Computed values

| Crystal | Symmetry | Case | Functional | Remark | Result |
|---|---|---|---|---|---|
| (110)-oriented UCs2O4 surface | Pbam | - | r²SCAN+rVV10 | - | γ_surf 0.4 J/m2 |
| Ti4Pd20AgAu11In4 | P-1 | - | r²SCAN | - | bulk modulus B0 165 GPa |
| WSi2P4 | R3m | neutral P vacancy (V_P) | r²SCAN with the RPA's correction | - | energy to create a vacancy of the most electronegative constituent (RPA-corrected) 3.08 eV |
| Zr36Au17BC18 | P-6m2 | - | r²SCAN | - | volumetric mass density 9.37 g/cm³; cohesive energy per atom 6.37 eV/atom; DOS at EF 0.745 per eV per atom |
| KH4B5C2O8 | Pma2 | - | HSE | - | calculated minimum direct band gap 3.98 eV |
| CoY | P6_3/mmc | - | r²SCAN | - | shear modulus G 26 GPa; Young's modulus of elasticity 68 GPa |
| NaPt8 | C2/m | (111) surface | r²SCAN | - | vacuum work function 4.8 eV |
| (11-21)-oriented GaCoHf surface | P-62m | - | r²SCAN | on the HfCo side of (11−21), with the saddle 0.37 eV below the gas | r2SCAN N2(g) dissociative chemisorption barrier 0.00 eV |